First-principles data

Crystal & Space group & Theory & Mean intraband plasma frequency [eV] \\
\hline
A15 OsMo$_3$ & Pm-3n & r2SCAN, from the Fermi surface & 5.09 \\
Cr5Si & Cmmm & r2SCAN, from the Fermi surface & 2.11 \\
rhombohedral Sc$_2$SbS & R-3m & r2SCAN, from the Fermi surface & 3.87 \\
orthorhombic Mo$_3$B & Cmcm & r2SCAN, from the Fermi surface & 4.32 \\
orthorhombic PdZrSb & Pnma & r2SCAN, from the Fermi surface & 2.49 \\
monoclinic Hf$_2$Se$_3$ & Cc & r2SCAN, from the Fermi surface & 3.02 \\
A15 PtNb$_3$ & Pm-3n & r2SCAN, from the Fermi surface & 2.72 \\
C15 Pt$_2$Sr & - & r2SCAN, from the Fermi surface & 4.44 \\
Ca8N5 & C2/m & r2SCAN, from the Fermi surface & 1.21 \\
triclinic Ti$_8$Li$_5$O$_{16}$ & P1 & r2SCAN+rVV10, from the Fermi surface & 1.82 \\
tetragonal InIr$_2$B$_2$ & I4/mmm & r2SCAN, from the Fermi surface & 3.19 \\
cubic AuSb & Fm-3m & r2SCAN, from the Fermi surface & 9.98 \\
rhombohedral In$_5$CaO$_8$ & R-3m & r2SCAN, from the Fermi surface & 3.03 \\
hexagonal Au$_2$Pd$_3$Ba & P6/mmm & r2SCAN, from the Fermi surface & 3.70 \\
Sr3Ni7N4 & Immm & r2SCAN, from the Fermi surface & 1.40 \\
orthorhombic Au$_3$Sr$_2$Sb & Imm2 & r2SCAN, from the Fermi surface & 3.66 \\
orthorhombic InIr$_2$Y$_2$ & Immm & r2SCAN, from the Fermi surface & 3.75 \\
rhombohedral CoNiO$_3$ & R-3 & r2SCAN, from the Fermi surface & 1.65 \\
SrGaGe & P63/mmc & r2SCAN, from the Fermi surface & 2.83 \\
monoclinic InHg$_3$Li$_6$ & P2$_1$/m & r2SCAN, from the Fermi surface & 4.83 \\
cubic PtBiTe & P2$_1$3 & r2SCAN+rVV10, from the Fermi surface & 3.90 \\
C15 Pt$_2$Y & - & r2SCAN, from the Fermi surface & 3.74 \\
hexagonal SnZrSc & P6$_3$/mmc & r2SCAN, from the Fermi surface & 3.40 \\
tetragonal Th$_2$Sb$_3$Se & P4mm & r2SCAN, from the Fermi surface & 4.59 \\
inverse perovskite AlSc$_3$N & - & r2SCAN, from the Fermi surface & 3.09 \\
monoclinic In$_4$Ca & C2/m & r2SCAN+rVV10, from the Fermi surface & 3.51 \\
Lu2NiSn2 & C2/m & r2SCAN+rVV10, from the Fermi surface & 2.91 \\
monoclinic Al$_2$Zn$_4$Sr$_3$ & C2/m & r2SCAN, from the Fermi surface & 3.29 \\
tetragonal Ru$_2$Sr$_3$O$_7$ & - & r2SCAN, from the Fermi surface & 2.82 \\
ZrSnTe & P4/nmm & r2SCAN+rVV10, from the Fermi surface & 2.30 \\
hexagonal Zn$_3$Ag & P6$_3$/mmc & r2SCAN, from the Fermi surface & 8.85 \\
Pd4Cu & I4/m & r2SCAN, from the Fermi surface & 4.50 \\